DFT results

zinc-blende GeSi (F-43m), Ag on Si's site | hybrid DFT (HSE06) | distance from the Ag atom to its nearest neighbour, Ge (charge +1): 2.48 Å | displacement of the Ag atom from the lattice site (charge +1): 0.09 Å | distance from the Ag atom to its nearest neighbour, Ge (charge 0): 2.45 Å | displacement of the Ag atom from the lattice site (charge 0): 0.02 Å | distance from the Ag atom to its nearest neighbour, Ge (charge -1): 2.42 Å | displacement of the Ag atom from the lattice site (charge -1): 0.01 Å